DFT results

r2SCAN+rVV10 predicts that PbSnTe2 in R-3m has a volume per atom of 33.0 Å³ per atom. r2SCAN predicts that RhHfO2(BO3) in Pna21 has a volume per atom of 9.7 Å³ per atom. r2SCAN predicts that MgB8H6 in C2/m has a volume per atom of 14.1 Å³ per atom. r2SCAN gives Fe5Al in Cmmm a volume per atom of 12.0 Å³ per atom. r2SCAN predicts that TiGa3Si2 in P4/mbm has a volume per atom of 16.7 Å³ per atom. r2SCAN gives Cu2ZnO4 in I41/a a volume per atom of 9.7 Å³ per atom. r2SCAN gives BaCr2S5 in Fd-3m a volume per atom of 25.1 Å³ per atom. r2SCAN gives Zr2(CN2)N2 in Immm a volume per atom of 15.2 Å³ per atom.